Li4Mo3O8 (C2) was studied in HSE06, on the structure from r2SCAN+U, of the electrons alone, at long wavelengths, where its birefringence equals 0.765 and its refractive index equals 2.242.